First-principles data

- GaAs, Te-Ga pair (Te(As)–Ga(As)), charge 0, spin 1/2, about Cs symmetry, nucleus: Ga with 4 As at 2.46 Å, 6.18 Å from the atom with the most spin: HSE06 (remark: the isotropic part lacks core polarization) principal value of A(⁶⁹Ga) closest to zero 35.1 MHz, gallium-69 hyperfine parameter along the principal axis of second-strongest coupling 36.2 MHz, largest-magnitude principal value of the ⁶⁹Ga hyperfine tensor 57.7 MHz
- wurtzite GaN [P63mc], Pd on Ga's site, charge +1, spin 1, about C3v symmetry, nucleus: Ga with 4 N at 1.93 to 1.94 Å, 3.24 Å from the atom with the most spin, mean of 6 alike: HSE06 (remark: the isotropic part lacks core polarization) principal value of A(⁶⁹Ga) closest to zero -12.7 MHz, gallium-69 hyperfine parameter along the principal axis of second-strongest coupling -15.5 MHz, largest-magnitude principal value of the ⁶⁹Ga hyperfine tensor -17.4 MHz
- monoclinic Ga₂O₃, K substitutional on Ga, charge -1, spin 1/2, on the Ga site with 6 O at a mean 2.00 Å, about C1 symmetry, nucleus: Ga with 6 O at 1.95 to 2.08 Å, 2.08 Å from the atom with the most spin: HSE06 (remark: this charge is never the stable one; the isotropic part lacks core polarization) principal value of A(⁶⁹Ga) closest to zero -32.4 MHz, gallium-69 hyperfine parameter along the principal axis of second-strongest coupling -33.0 MHz, largest-magnitude principal value of the ⁶⁹Ga hyperfine tensor -33.8 MHz